Simulation summary

GGA-PBEsol gives Cd$_3$Pb$_5$Sn$_2$Se$_4$Te$_6$ (C2) (remark: doubtful: the cell and its end members may not have kept one structure) a mixing energy relative to Pb$_4$SnSe$_2$Te$_3$ and Cd$_4$SnSe$_2$Te$_3$ in the Imm2 structure of 17.68 meV/atom.